transition-state theory on r2SCAN+rVV10 run on OH-terminated amorphous HfO₂ (6.7 OH nm⁻²), HfCl4 adsorbed on a full inhibitor layer of dichlorodimethylsilane (bound by SiMe2Cl2 + H* → SiC2H6Cl* + HCl; 3.3 per nm²), cell footprint 1.19 nm², gas pressure set to 10 Pa (remark: not checked against measurements; one patch of a glass that a learned potential made; with estimated vibrations) finished: log10 of the equilibrium fractional coverage of the molecular (non-dissociated) precursor state at 250 °C, ignoring its reactions = -7.6
rev-vdW-DF2//r2SCAN+rVV10 run on bare Cu(111), reaction Al(iBu)3 → Al(iBu)2* + iBu* (Al(iBu)3 = triisobutylaluminium), 1.48 nm² cell (remark: not checked against measurements) finished: energy change of reaction from isolated reactants to adsorbed products = -1.35 eV
transition-state theory on rev-vdW-DF2//r2SCAN+rVV10 run on clean (100) surface of TiN, reaction C4H7O2* → C4H7O* + O* at a full inhibitor layer of butanoic acid (bound by nPrCOOH → C4H7O2* + ½ H2; 5.6 per nm²), simulation cell cross-section 1.78 nm² (remark: r2SCAN+rVV10 missed its lab check on layers' densities and losses; with estimated vibrations) finished: log10 k_fwd (k_fwd in s⁻¹) at 250 °C = -9.3
r2SCAN+rVV10 run on 4H-SiC(0001) slab with every top-layer silicon atom terminated by one OH group, tricarbonyl(2,3-dimethylbutadiene)ruthenium adsorbed, simulation cell cross-section 0.98 nm² (remark: on the hexagonally stacked one of this polytype's two terraces) finished: Δμ per cell on adsorption (positive for positive end outward) = -0.05 e Å, ΔZPE for adsorption = 0.02 eV, harmonic adsorption entropy at 250 °C and 1 bar = -193 J/(mol K)
RPBE//r2SCAN+rVV10 run on bare Pt(111), H2O adsorbed on a full inhibitor layer of 3-hexyne (bound by hexyne → C6H9* + ½ H2; 3.0 per nm²), 1.67 nm² cell (remark: r2SCAN+rVV10 missed its lab check on layers' densities and losses) finished: adsorption energy of the intact molecule, negative when bound = 0.11 eV
ωB97M-V//r2SCAN+rVV10 run on OH-terminated amorphous SiO₂ (4.1 OH nm⁻²), reaction O-H* + HfCp(NMe2)3 → O-Hf(C5H5)(NMe2)2* + HNMe2 (HfCp(NMe2)3 = (cyclopentadienyl)tris(dimethylamido)hafnium) at a full inhibitor layer of (dimethylamino)dimethyl(octyl)silane (bound by SiMe2(nOct)(NMe2) + H* → SiC10H23* + C2H7N; 2.8 per nm²), simulation cell cross-section 1.45 nm² (remark: not checked against measurements; from a constrained structure, not a true saddle; one patch of a glass that a learned potential made; the slab has a lower form) finished: ΔE‡ relative to the separated reactants = 3.18 eV, E_TS − E_IS, with the adsorbed state as initial state (IS) = 4.42 eV, transition-state energy difference between the inhibited and uninhibited surfaces (inhibited − uninhibited, each at its best site) = 4.89 eV
transition-state theory on optB88-vdW//r2SCAN+rVV10 run on Si(100)-(2×1), with one H on each dimer atom, reaction [C4H9O3P]H* + Ru(EtCp)2 → [C4H9O3P]Ru(EtCp)* + EtCpH (Ru(EtCp)2 = bis(ethylcyclopentadienyl)ruthenium) at a full inhibitor layer of butylphosphonic acid (bound by BuPO3H2 + H* → PC4H10O3* + H2; 5.1 per nm²), less one molecule per cell,, 1.18 nm² cell, gas at 10 Pa (remark: not checked against measurements; with estimated vibrations) finished: log10 of the desorption rate constant of the gaseous product in s⁻¹ at 250 °C = 9.8
r2SCAN+rVV10 run on clean (0001) facet of Co, tricarbonyl(cycloheptatriene)molybdenum adsorbed, simulation cell cross-section 0.84 nm² finished: minimum interatomic distance between C of the adsorbed molecule and Co of the substrate surface = 1.83 angstrom, minimum interatomic distance between Mo of the adsorbed molecule and Co of the substrate surface = 2.62 angstrom, minimum interatomic distance between O of the adsorbed molecule and Co of the substrate surface = 2.08 angstrom, maximum Mo-C bond elongation upon adsorption = 11 %, net Bader charge of the adsorbed molecule = -1.56 e
transition-state theory on optB88-vdW//r2SCAN+rVV10 run on OH-terminated amorphous TiO₂ (4.1 OH nm⁻²), Mo(C6H6)2 adsorbed, simulation cell cross-section 1.46 nm² (remark: not checked against measurements; a structure isn't fully relaxed; an electron probably moves on adsorption; one patch of a glass that a learned potential made; the adsorbed molecule is an ion) finished: Arrhenius activation energy E_a,des for desorption of the intact molecule, T = 250 °C = 1.39 eV, log10[k_des,mol (s⁻¹)] at 150 °C = -0.1, log10[k_des,mol (s⁻¹)] at 250 °C = 3.1, log10[k_des,mol (s⁻¹)] at 350 °C = 5.2, log10[k_des,mol (s⁻¹)] at 450 °C = 6.7
r2SCAN+rVV10 run on bare Ru(0001), reaction HfCl4 → HfCl3* + Cl* at a full inhibitor layer of 1-octanethiol (bound by OctSH → C8H17S* + ½ H2; 5.7 per nm²), less one molecule per cell,, 1.57 nm² cell (remark: the reference layer relaxed to a lower form) finished: partial charge of the reacting Hf atom at the transition state from Bader analysis = 2.06 e, partial charge of the reacting Cl atom at the transition state from Bader analysis = -0.55 e
transition-state theory on r2SCAN+rVV10 run on clean (110) facet of W, reaction ZrCp(NMe2)3 → C11H22N3Zr* + H* (by C-H scission; ZrCp(NMe2)3 = (cyclopentadienyl)tris(dimethylamido)zirconium) at a full inhibitor layer of (dimethylamino)trimethylsilane (bound by SiMe3(NMe2) → SiC5H14N* + ½ H2; 2.0 per nm²), cell footprint 1.48 nm², gas pressure set to 10 Pa (remark: not checked against measurements; a product has no bond to the surface, and might desorb; with estimated vibrations) finished: log10 of the reverse rate constant in s⁻¹ at 250 °C = 7.0
transition-state theory on optB88-vdW//r2SCAN+rVV10 run on Si₀.₅Ge₀.₅(100):OH,H with OH on Si and H on Ge in each dimer, alternating sides along the row, reaction O-H* + Hf(NMe2)4 → O-Hf(NMe2)3* + HNMe2 (Hf(NMe2)4 = tetrakis(dimethylamido)hafnium), cell footprint 1.22 nm², gas pressure set to 10 Pa (remark: not checked against measurements; an upper limit; one random arrangement of the alloy) finished: E_a,des of the gaseous product at 250 °C (Arrhenius) = 0.70 eV, log10 of the desorption rate constant of the gaseous product in s⁻¹ at 250 °C = 12.0
r2SCAN+rVV10 run on bare C54-TiSi2(001), H2 adsorbed on a full inhibitor layer of butylphosphonic acid (bound by BuPO3H2 → PC4H10O3* + H*; 3.8 per nm²), 1.57 nm² cell (remark: the slab has a lower form) finished: Δμ per cell on adsorption (positive for positive end outward) = 0.00 e Å, adsorbate-induced work function shift = -0.01 eV, ΔZPE for adsorption = 0.07 eV, harmonic adsorption entropy at 250 °C and 1 bar = -88 J/(mol K)
transition-state theory on optB88-vdW//r2SCAN+rVV10 run on hydroxylated wurtzite ZnO(0001), with 5.6 bridging OH per nm², reaction C6H6N* + H* → aniline at a full inhibitor layer of aniline (bound by aniline + OH* → C6H6N* + H2O; 4.9 per nm²), 1.44 nm² cell (remark: r2SCAN+rVV10 missed its lab check on layers' densities and losses; the initial surface has a lower form; the loss may only thin the layer; the polar slab has an unscreened field) finished: base-10 logarithm of the per-site net rate in s⁻¹ at 150 °C, assuming no competing reactions = -5.7, base-10 logarithm of the per-site net rate in s⁻¹ at 250 °C, assuming no competing reactions = -2.2, base-10 logarithm of the per-site net rate in s⁻¹ at 350 °C, assuming no competing reactions = 0.3, base-10 logarithm of the per-site net rate in s⁻¹ at 450 °C, assuming no competing reactions = 2.0
transition-state theory on rev-vdW-DF2//r2SCAN+rVV10 run on molybdenum (110) surface with an ordered (2×1) oxygen adlayer in three-fold hollows at half-monolayer coverage, reaction Ru(EtCp)2 → C14H17Ru* + H* (by C-H scission, on the surface's metal atoms; Ru(EtCp)2 = bis(ethylcyclopentadienyl)ruthenium) at a full inhibitor layer of aniline (bound by aniline → C6H6N* + ½ H2; 3.9 per nm²), cell footprint 1.82 nm², gas pressure set to 10 Pa (remark: not checked against measurements; assumes that the H is carried off; with estimated vibrations) finished: base-10 logarithm of the per-site net rate in s⁻¹ at 150 °C, assuming no competing reactions = -31.8, base-10 logarithm of the per-site net rate in s⁻¹ at 250 °C, assuming no competing reactions = -25.9, base-10 logarithm of the per-site net rate in s⁻¹ at 350 °C, assuming no competing reactions = -21.9
transition-state theory on HSE06-D3(BJ)//r2SCAN+rVV10 run on OH-terminated amorphous Al₂O₃ (7.2 OH nm⁻²), reaction O-H* + MoO2Cl2 → O-MoO2Cl* + HCl at a full inhibitor layer of (dimethylamino)dimethyl(3,3,3-trifluoropropyl)silane (bound by SiMe2(C2H4CF3)(NMe2) + H* → SiC5H10F3* + C2H7N; 1.8 per nm²), less one molecule per cell,, cell footprint 1.11 nm², gas pressure set to 10 Pa (remark: not checked against measurements; one patch of a glass that a learned potential made; the slab has a lower form; with estimated vibrations) finished: Arrhenius activation energy referenced to the adsorbed state at 400 °C = 0.88 eV, log10[k(400 °C)/s⁻¹] for the adsorbed precursor state reacting = 6.6, log10 of the reverse rate constant in s⁻¹ at 400 °C = 10.6, log10 of the reaction probability per impingement at T = 400 °C = -0.1
transition-state theory on rev-vdW-DF2//r2SCAN+rVV10 run on clean (111) facet of Rh, RuO4 adsorbed, cell footprint 0.99 nm², gas pressure set to 10 Pa (remark: this method missed its lab check on desorption; a bond of the adsorbed molecule is much longer than in the gas; its electronic state is in doubt; r2SCAN+rVV10's magnetism here may be an artefact) finished: log10 of the equilibrium fractional coverage of the molecular (non-dissociated) precursor state at 250 °C, ignoring its reactions = 0.0
transition-state theory on r2SCAN+rVV10 run on model ruthenium native oxide, disordered RuO₂ on Ru(0001), OH density 3.8 per nm², dimethylbis(methylcyclopentadienyl)hafnium adsorbed, simulation cell cross-section 1.57 nm² (remark: not checked against measurements; one patch of a glass that a learned potential made) finished: Arrhenius activation energy E_a,des for desorption of the intact molecule, T = 250 °C = 1.38 eV, log10 of the prefactor of molecular desorption in s⁻¹ at 250 °C = 19.6, log10[k_des,mol (s⁻¹)] at 150 °C = 3.1, log10[k_des,mol (s⁻¹)] at 250 °C = 6.3, log10[k_des,mol (s⁻¹)] at 350 °C = 8.4, log10[k_des,mol (s⁻¹)] at 450 °C = 9.9
transition-state theory on rev-vdW-DF2//r2SCAN+rVV10 run on amorphous Si3N4 with 4.3 NH2 and 4.3 NH per nm², carrying the product of Ru(PhEt)(Et-chd) → Ru(PhEt)* + Et-chd, reaction Ru(PhEt)* + H2 → Ru(PhEt)(H2) (which leaves the surface, with the co-reactant's H-H bond parted), cell footprint 1.16 nm², gas pressure set to 10 Pa (remark: not checked against measurements; a higher saddle may lie on the way; a lower path may exist; a spin crossing wasn't calculated; an upper limit; includes a rearrangement of the surface; its edge-sharing tetrahedra may be unusually reactive; its electronic state is in doubt; one patch of a glass that a learned potential made; the precursor's own reaction is doubtful; the reference surface relaxed to a lower form; the slab has a lower form; the surface rearranged as it relaxed) finished: Arrhenius activation energy referenced to the adsorbed state at 250 °C = 0.25 eV, log10[k(250 °C)/s⁻¹] for the adsorbed precursor state reacting = 8.4